orthorhombic Hf0.5Zr0.5O2 between TiN(111) electrodes with 5.6 more O per nm², Ti atom (bonded to 2 N at 2.07 to 2.08 Å, 3 O at 2.11 to 2.58 Å and 1 Cl at 2.35 Å; bonded to the added Cl; in the electrode's outer plane that the polarization points towards) at Cl on N's site (0.9 Å into the electrode from the electrode's outer plane that the polarization points towards) in a stack by DFT (r2SCAN) (remark: one small model of the interface; the oxide has a head-to-head domain wall) → net atomic charge of Ti from Bader analysis of the ground state 1.45 e